DFT results

Task: estimate the rev-vdW-DF2 result for AlH(CH$_3$) adsorbed on (110)-oriented, Al/Rh-terminated RhAl after prior adsorption of 11.9 F atoms per nm² (slab area 1.01 × 10⁻¹⁴ cm² per cell) (remark: the surface itself rearranges; an adsorbed state may be short-lived; the layer has a lower arrangement that the search missed; may include a further rebuilding of the surface).
Answer: d$_{min}$(Al–Rh), adsorbate Al to surface Rh 2.94 Å, shortest Al-Al bond length at the adsorbate/surface interface 3.06 Å, d$_{min}$(H–Rh), adsorbate H to surface Rh 1.65 Å, Al–C bond length in the adsorbate 1.93 Å, C–H bond length in the adsorbate 1.10 Å and Al–H bond length in the adsorbate 1.89 Å